Calculated properties

formula	space group	case	method	remark	net p spin on the atom (in its PAW sphere) [electrons]
o-HfO₂	Pca2₁	silicon-on-hafnium substitution complexed with a scandium-on-hafnium substitution, charge -2, spin 1/2, about C1 symmetry, nucleus: O with 3 Hf at 2.08 to 2.14 Å, 2.65 Å from the atom with the most spin	HSE06 hybrid DFT	the electron may be partly the host's own	0.021